DFT results

cubic CuBC4N4 (P-43m), Se incorporated on the Cu sublattice (Se_Cu), 1 in 4 | HLE17 | total spin moment m_s of the cell: 1 Bohr magnetons | max. atomic spin moment m_s: 0.565 Bohr magnetons
wolframite InNbO4, Mn incorporated on the In sublattice (Mn_In), 1 in 4 | DFT-HSE06 | theoretical energy gap between occupied and unoccupied states: 2.342 eV | total spin moment m_s of the cell: 4 Bohr magnetons | max. atomic spin moment m_s: 3.544 Bohr magnetons
orthorhombic Ba3Ga2Ge2 (Immm), (010) facet, 5.0 Å film | HSEsol | theoretical VBM–CBM gap: 0.00 eV
tetragonal NiAg2Cu4 (I4mm), neutral Cu on the Ni site (Cu_Ni), 35-atom cell | DFT-PBEsol | density of electronic states g(E) within roughly 0.4 eV on either side of the Fermi level: 0.396 states/eV per atom
orthorhombic ordered Rb0.6Li0.4I (Immm), Se incorporated on the I sublattice (Se_I) (4-fold site), 1 in 25 | DFT-HSE06 | theoretical largest eigenvalue gap in the neighborhood of the Fermi level: 2.568 eV | theoretical energy gap between occupied and unoccupied states: 1.554 eV | total spin moment m_s of the cell: 1 Bohr magnetons | max. atomic spin moment m_s: 0.509 Bohr magnetons
rhombohedral In8GaSn6 (R-3), Si incorporated on the In sublattice (Si_In) (13-fold site), 1 in 16 | DFT-r2SCAN | density of electronic states g(E) within roughly 0.4 eV on either side of the Fermi level: 0.448 states/eV per atom
BaZnSn (P63/mmc), (11-20) surface, 9.3 Å film | r2SCAN+SOC | conduction band minimum below the vacuum level: 2.91 eV
rhombohedral Ru6Pt (R-3m), (11-20) facet, 6.7 Å film | DFT-PBEsol | density of electronic states g(E) within roughly 0.2 eV on either side of the Fermi level: 1.328 states/eV per atom
TaTiMo2Al12 (Fmmm), Ga substituting for Al (next to 8 Al and 4 Mo), 1 in 24 | DFT-r2SCAN | density of electronic states g(E) within roughly 0.4 eV on either side of the Fermi level: 0.336 states/eV per atom
tetragonal HfPd2In (P4/mmm), (110) facet, 9.5 Å film | BEEF-vdW | density of electronic states g(E) within roughly 0.2 eV on either side of the Fermi level: 0.581 states/eV per atom
monoclinic BaAgSbSe3 (P21/m), (110) facet, 11.3 Å film | optPBE-vdW | VBM depth below vacuum: 4.48 eV
cubic YAgPd6O8 (Pm-3), neutral O vacancy (V_O), 32-atom cell | r2SCAN+rVV10 | theoretical energy gap between occupied and unoccupied states: 0.000 eV